Si on As's site next to a vacancy of As in zinc-blende GaAs (F-43m) (charge 0, C1 symmetry) was studied in r²SCAN, where its Si–Ga separation averaged over 4 neighbours of the defect's silicon atom (64-site supercell, single-k-point sampling) equals 2.376 Å and its net μ_spin equals 0 μ_B.